r2SCAN meta-GGA gives interstitially incorporated Co in amorphous Y$_{2}$O$_{3}$ (net charge -1, mean of per-cell minimum-energy sites) (remark: this method missed its lab check; a learned potential made the glass; charge or spin leaves the guest in some cells) a shortest Co–X distance (X = any atom) of 1.91 Å.